Sc5LaSb6 in C2/m by r2SCAN+rVV10 → shear modulus μ 38.2 GPa, Young's modulus (Y) 96.5 GPa, Poisson's ratio σ 0.27, crystal density 5.66 g/cm³, inverse volume compressibility 68.5 GPa, universal anisotropy index (5G_V/GR + KV/KR − 6) 1.2
Mn7WP12O48 in P1 by r2SCAN+U → calculated width of the forbidden gap in the insulating spin sub-band 2.09 eV
TaVIr2 in P4/mmm by r²SCAN → DOS at the Fermi level (SOC included) 0.60 per eV per atom, binding energy per atom relative to free atoms (SOC included) 6.88 eV per atom
Zn2Mg3Sr2 in C2/m by r²SCAN → imaginary part of the interband dielectric function at 3 eV 5.8, imaginary part of the interband dielectric function at 5 eV 2.2
AlNi2Sr in P6_3/mmc by r²SCAN → reflectivity at 450 nm 50 %, reflectivity at 550 nm 50 %, reflectivity at 633 nm 50 %, reflectivity at 650 nm 52 %
Ir2La3 in P-3m1 by r²SCAN → ħω_p 3.84 eV, root-mean-square Fermi velocity 4.90 ×10⁵ m/s, resistivity–mean free path product (ρλ) 17.0 ×10⁻¹⁶ Ω m², plasma frequency along the direction where it is lowest 3.64 eV, maximum plasma frequency 3.94 eV, ρ0λ along the best axis 16.0 ×10⁻¹⁶ Ω m²
Ba3HfRu2O9 in P63/mmc, 99Ru Mössbauer spectrum by r²SCAN → δ(Ru) relative to metallic Ru -0.26 mm/s, ruthenium nuclear quadrupole coupling e²Qq 0.78 mm/s, electric field gradient Vzz at Ru 10.0 ×10²¹ V/m², ruthenium electric field gradient (EFG) asymmetry parameter 0.03
Sc4BiTeSe2 in P2/m by r²SCAN → 400–700 nm absorption cross section per volume of a sphere in water in the small-particle limit 18 μm²/μm³, 700–1350 nm absorption cross section per volume of a sphere in water in the small-particle limit 11 μm²/μm³
MnCoTlCl6 in P1 by r2SCAN+U+rVV10 → average atomic basin volume of thallium from Bader analysis 31.4 Å^3, average atomic basin volume of cobalt from Bader analysis 10.6 Å^3, average atomic basin volume of manganese from Bader analysis 9.7 Å^3, average atomic basin volume of chlorine from Bader analysis 29.5 Å^3
Ir2TiSc in P4/mmm by r²SCAN → electric field gradient Vzz at Sc 1.66 ×10²¹ V/m², scandium electric field gradient (EFG) asymmetry parameter 0.00, absolute value of eQV_zz/h at the scandium nucleus 8.83 MHz, highest nuclear quadrupole resonance frequency of scandium 1.89 MHz, electric field gradient Vzz at Ti -0.10 ×10²¹ V/m², titanium electric field gradient (EFG) asymmetry parameter 0.00
La5PtSe4 in I4/mmm by r2SCAN+rVV10 (remark: metallic, and in good metals electrons carry most of the heat) → κe at 300 K (Wiedemann–Franz, r2SCAN) 11 W/m·K, bulk modulus divided by modulus of rigidity 2.19, longitudinal sound velocity 4.12 km/s, shear-wave speed cs 2.20 km/s, Debye-averaged speed of sound 2.45 km/s, Debye temperature 241 K, minimum lattice thermal conductivity 0.51 W/m·K
Pt2La2Sr in P4/mbm by r²SCAN → bare Drude plasma energy 2.80 eV, minimum unscreened ħω_p over polarizations 2.71 eV, lowest plasmon energy ħω_pl 10.66 eV, plasmonic FOM (−Re ε/Im ε) at 633 nm 0.40, total solar absorptance of an opaque surface 44 %, T_vis of a 10 nm film 40 %
CrIrAl5 in P4/mmm by r²SCAN → magnetic polarization J 0.35 T, Fermi-level spin polarization 18 %
TiPaI6 in P-31m by r2SCAN+U+rVV10 → E_hull 0.0 meV/atom, crystal density 5.22 g/cm³, ΔHf (incl. SOC) -1.082 eV per atom
Ac2ZnCrO6 in P4/mmm by r2SCAN+U shifted to the HSE06 gap → RI at 589 nm (polarization ⊥ c) 2.42, refractive index n in the crystallographic c direction at λ = 589 nm 2.18
AuPtPd in C2/m by r²SCAN → DOS at the Fermi level (SOC included) 0.83 per eV per atom